Ru migration by the vacancy mechanism in RhAl (space group Pm-3m) (starting from Ru on Al's site and a vacancy of Al, whose lowest pair has Ru moved to Rh's site) was studied in PBEsol on r2SCAN geometries (remark: the same calculation in r2SCAN missed its lab check; an upper bound), where its diffusion activation energy at constant vacancy concentration equals 2.05 eV.